First-principles data

[MACE-MPA-0 (machine-learned potential)] trigonal intermetallic Au2CuSn (P3m1), at 8 GPa: volume = 17.5 Å³ per atom